Simulation summary

Q: What does hybrid DFT (HSE06) give for HfSi3C4 [Amm2] (Imm2 order with 42% unlike pairs)?
A: The photon energy at which the absorption coefficient reaches 10 μm⁻¹ is 3.531 eV, the R at 589 nm is 24.32 %, the refractive index at a wavelength of 589 nm is 2.946, the k at 589 nm is 0.000, the refractive index at a wavelength of 193 nm is 2.950 and the k at 193 nm is 1.695.

Q: What does DFT (r2SCAN) give for CoAsS [Pmn2_1]?
A: The photon energy at which the absorption coefficient reaches 10 μm⁻¹ is 1.430 eV, the R at 589 nm is 47.44 %, the refractive index at a wavelength of 589 nm is 4.868, the k at 589 nm is 1.617, the refractive index at a wavelength of 193 nm is 1.320 and the k at 193 nm is 2.091.

Q: What does DFT (r2SCAN) give for SrSnO3 [P4/mbm] (on the lattice of CaSnO3)?
A: The photon energy at which the absorption coefficient reaches 10 μm⁻¹ is 4.827 eV, the R at 589 nm is 10.61 %, the refractive index at a wavelength of 589 nm is 1.966, the k at 589 nm is 0.000, the refractive index at a wavelength of 193 nm is 2.276 and the k at 193 nm is 0.281.

Task: estimate the B1WC result for rubidium cobalt hydride (Rb3CoH6) [Fm-3m] (+2.4% (111) biaxial strain).
Answer: photon energy at which the absorption coefficient reaches 10 μm⁻¹ 5.595 eV, R at 589 nm 7.939 %, refractive index at a wavelength of 589 nm 1.785, k at 589 nm 0.000, refractive index at a wavelength of 193 nm 2.156 and k at 193 nm 1.427

Q: What does hybrid DFT (HSE06) give for barium lanthanum palladium oxide (BaLa2PdO5) [P4/mbm]?
A: The photon energy at which the absorption coefficient reaches 10 μm⁻¹ is 4.564 eV, the R at 589 nm is 13.51 %, the refractive index at a wavelength of 589 nm is 2.163, the k at 589 nm is 0.000, the refractive index at a wavelength of 193 nm is 2.364 and the k at 193 nm is 1.106.

Task: estimate the DFT-PBEsol result for Na3SF [Pm-3m].
Answer: photon energy at which the absorption coefficient reaches 10 μm⁻¹ 3.405 eV, R at 589 nm 11.96 %, refractive index at a wavelength of 589 nm 2.058, k at 589 nm 0.000, refractive index at a wavelength of 193 nm 1.881 and k at 193 nm 1.673

Task: estimate the hybrid DFT (HSE06) result for InAl4BP6 [Cm].
Answer: photon energy at which the absorption coefficient reaches 10 μm⁻¹ 3.733 eV, R at 589 nm 25.43 %, refractive index at a wavelength of 589 nm 3.034, k at 589 nm 0.027, refractive index at a wavelength of 193 nm 2.180 and k at 193 nm 3.179

Q: What does HSE12 give for In4GaB2P7 [Imm2] (+3% (010) biaxial strain)?
A: The photon energy at which the absorption coefficient reaches 10 μm⁻¹ is 2.819 eV, the R at 589 nm is 30.38 %, the refractive index at a wavelength of 589 nm is 3.453, the k at 589 nm is 0.102, the refractive index at a wavelength of 193 nm is 2.038 and the k at 193 nm is 2.866.

Q: What does hybrid DFT (HSE06) give for AgBGeO4 [I-4]?
A: The photon energy at which the absorption coefficient reaches 10 μm⁻¹ is 6.173 eV, the R at 589 nm is 6.741 %, the refractive index at a wavelength of 589 nm is 1.701, the k at 589 nm is 0.000, the refractive index at a wavelength of 193 nm is 1.936 and the k at 193 nm is 0.174.

Task: estimate the LAK result for Na2ScBiSe2S2 [P2/m].
Answer: photon energy at which the absorption coefficient reaches 10 μm⁻¹ 2.835 eV, R at 589 nm 24.70 %, refractive index at a wavelength of 589 nm 2.976, k at 589 nm 0.000, refractive index at a wavelength of 193 nm 0.998 and k at 193 nm 2.011

Q: What does mTASK give for InAl3As3P [Amm2] (+3% shear strain between [100] and [001])?
A: The photon energy at which the absorption coefficient reaches 10 μm⁻¹ is 3.633 eV, the R at 589 nm is 21.92 %, the refractive index at a wavelength of 589 nm is 2.760, the k at 589 nm is 0.000, the refractive index at a wavelength of 193 nm is 2.297 and the k at 193 nm is 2.734.

Task: estimate the rev-vdW-DF2 result for indium aluminum telluride (InAl3Te4) [P6_3mc].
Answer: photon energy at which the absorption coefficient reaches 10 μm⁻¹ 2.319 eV, R at 589 nm 34.96 %, refractive index at a wavelength of 589 nm 3.885, k at 589 nm 0.171, refractive index at a wavelength of 193 nm 0.922 and k at 193 nm 2.137

Task: estimate the WC result for Sr2SH2 [P-3m1] (+4.5% [1-100]/[0001] shear strain).
Answer: photon energy at which the absorption coefficient reaches 10 μm⁻¹ 3.122 eV, R at 589 nm 15.42 %, refractive index at a wavelength of 589 nm 2.293, k at 589 nm 0.000, refractive index at a wavelength of 193 nm 2.005 and k at 193 nm 1.499

Task: estimate the DSH result for MgZnBiSbN4 [Pc] (+1% (001) biaxial strain).
Answer: photon energy at which the absorption coefficient reaches 10 μm⁻¹ 2.484 eV, R at 589 nm 27.02 %, refractive index at a wavelength of 589 nm 3.165, k at 589 nm 0.000, refractive index at a wavelength of 193 nm 2.203 and k at 193 nm 1.526

Q: What does r²SCAN+D3(BJ) give for SbN9 [R-3] (at a pressure of 1 GPa)?
A: The photon energy at which the absorption coefficient reaches 10 μm⁻¹ is 3.742 eV, the R at 589 nm is 16.98 %, the refractive index at a wavelength of 589 nm is 2.402, the k at 589 nm is 0.000, the refractive index at a wavelength of 193 nm is 1.661 and the k at 193 nm is 2.061.

Task: estimate the rev-vdW-DF2 result for O [P42/mnm].
Answer: photon energy at which the absorption coefficient reaches 10 μm⁻¹ 5.887 eV, R at 589 nm 3.196 %, refractive index at a wavelength of 589 nm 1.435, k at 589 nm 0.000, refractive index at a wavelength of 193 nm 2.217 and k at 193 nm 0.798
As measured, O2 (solid) has a refractive index of 1.25 (4 K).

Q: What does hybrid DFT (HSE06) give for alpha-YSF?
A: The photon energy at which the absorption coefficient reaches 10 μm⁻¹ is 4.027 eV, the R at 589 nm is 18.90 %, the refractive index at a wavelength of 589 nm is 2.538, the k at 589 nm is 0.001, the refractive index at a wavelength of 193 nm is 3.315 and the k at 193 nm is 1.445.

Task: estimate the MVS result for YWAs3 [P21/m] (-0.5% biaxial strain in the (001) plane).
Answer: photon energy at which the absorption coefficient reaches 10 μm⁻¹ 0.696 eV, R at 589 nm 39.47 %, refractive index at a wavelength of 589 nm 2.684, k at 589 nm 2.041, refractive index at a wavelength of 193 nm 1.627 and k at 193 nm 1.633

Q: What does hybrid DFT (HSE06) give for Rb2GeClBr3 [Immm]?
A: The photon energy at which the absorption coefficient reaches 10 μm⁻¹ is 2.216 eV, the refractive index at a wavelength of 589 nm is 2.572, the refractive index at a wavelength of 193 nm is 1.505 and the k at 193 nm is 0.836.

Q: What does hybrid DFT (HSE06) give for Mg4SnSiO8 [P3m1]?
A: The photon energy at which the absorption coefficient reaches 10 μm⁻¹ is 5.602 eV, the R at 589 nm is 6.452 %, the refractive index at a wavelength of 589 nm is 1.681, the k at 589 nm is 0.000, the refractive index at a wavelength of 193 nm is 1.937 and the k at 193 nm is 0.342.

Q: What does DD-RSH-CAM give for Cs4Ag2PBi [Amm2]?
A: The photon energy at which the absorption coefficient reaches 10 μm⁻¹ is 2.297 eV, the R at 589 nm is 28.37 %, the refractive index at a wavelength of 589 nm is 3.273, the k at 589 nm is 0.131, the refractive index at a wavelength of 193 nm is 1.156 and the k at 193 nm is 1.110.

Q: What does DFT (r2SCAN) give for mercury telluride (HgTe) [P3_221] (uniaxial [0001] strain of -1.2%)?
A: The photon energy at which the absorption coefficient reaches 10 μm⁻¹ is 1.903 eV, the R at 589 nm is 50.31 %, the refractive index at a wavelength of 589 nm is 5.378, the k at 589 nm is 1.615, the refractive index at a wavelength of 193 nm is 1.090 and the k at 193 nm is 1.593.
In the lab, unstrained HgTe (F-43m) shows a refractive index of 3.7.

Task: estimate the HSE06+D3 result for SiSSe [P2_1/c] (uniaxial [001] strain of +1%).
Answer: photon energy at which the absorption coefficient reaches 10 μm⁻¹ 4.366 eV, R at 589 nm 14.75 %, refractive index at a wavelength of 589 nm 2.247, k at 589 nm 0.000, refractive index at a wavelength of 193 nm 2.890 and k at 193 nm 1.073

Q: What does DFT (r2SCAN) give for magnesium gallium telluride (MgGa2Te4) [P-42m]?
A: The photon energy at which the absorption coefficient reaches 10 μm⁻¹ is 2.224 eV, the R at 589 nm is 28.66 %, the refractive index at a wavelength of 589 nm is 3.250, the k at 589 nm is 0.398, the refractive index at a wavelength of 193 nm is 1.567 and the k at 193 nm is 2.437.

Task: estimate the DFT (r2SCAN) result for Sn3GeTe4 [P2/c] (+1.5% uniaxial strain along [001]).
Answer: photon energy at which the absorption coefficient reaches 10 μm⁻¹ 0.804 eV, R at 589 nm 70.55 %, refractive index at a wavelength of 589 nm 3.401, k at 589 nm 5.180, refractive index at a wavelength of 193 nm 1.377 and k at 193 nm 1.685

Q: What does evGW0@r²SCAN give for Cd5ZnSTe5 [Pmm2]?
A: The photon energy at which the absorption coefficient reaches 10 μm⁻¹ is 2.989 eV, the R at 589 nm is 24.32 %, the refractive index at a wavelength of 589 nm is 2.937, the k at 589 nm is 0.155, the refractive index at a wavelength of 193 nm is 1.817 and the k at 193 nm is 1.953.

Task: estimate the hybrid DFT (HSE06) result for CaBi2GeO6 [R3] (at the lattice parameters of CaBi2NbO6).
Answer: photon energy at which the absorption coefficient reaches 10 μm⁻¹ 4.109 eV, R at 589 nm 16.02 %, refractive index at a wavelength of 589 nm 2.335, k at 589 nm 0.000, refractive index at a wavelength of 193 nm 2.275 and k at 193 nm 1.532

Task: estimate the DFT (r2SCAN) result for Sr3Ga3Si2SbO14 [P321] (on the lattice of Ba3Ga3Si2SbO14).
Answer: photon energy at which the absorption coefficient reaches 10 μm⁻¹ 4.739 eV, R at 589 nm 7.898 %, refractive index at a wavelength of 589 nm 1.782, k at 589 nm 0.000, refractive index at a wavelength of 193 nm 2.027 and k at 193 nm 0.207

Q: What does DD-r²SCANH give for TeSe3O8 [Pm] (uniaxial [010] strain of +1%)?
A: The photon energy at which the absorption coefficient reaches 10 μm⁻¹ is 5.967 eV, the R at 589 nm is 11.12 %, the refractive index at a wavelength of 589 nm is 2.001, the k at 589 nm is 0.000, the refractive index at a wavelength of 193 nm is 3.097 and the k at 193 nm is 0.667.

Task: estimate the hybrid DFT (HSE06) result for silver copper indium telluride (AgCuIn2Te4) [I-42m].
Answer: photon energy at which the absorption coefficient reaches 10 μm⁻¹ 1.760 eV, R at 589 nm 33.06 %, refractive index at a wavelength of 589 nm 3.395, k at 589 nm 0.985, refractive index at a wavelength of 193 nm 1.711 and k at 193 nm 2.070

Task: estimate the SOGGA result for magnesium cadmium telluride (MgCdTe2) [Amm2].
Answer: photon energy at which the absorption coefficient reaches 10 μm⁻¹ 2.513 eV, R at 589 nm 27.52 %, refractive index at a wavelength of 589 nm 3.196, k at 589 nm 0.182, refractive index at a wavelength of 193 nm 1.135 and k at 193 nm 2.462

Task: estimate the TASK result for strontium oxide (SrO) [P6_3/mmc] (-2% (11-20) biaxial strain).
Answer: photon energy at which the absorption coefficient reaches 10 μm⁻¹ 6.217 eV, R at 589 nm 8.147 %, refractive index at a wavelength of 589 nm 1.799, k at 589 nm 0.000, refractive index at a wavelength of 193 nm 2.147 and k at 193 nm 0.175
Measurements on unstrained SrO (Fm-3m) find a refractive index of 1.87 (at 589.3 nm, 293 K).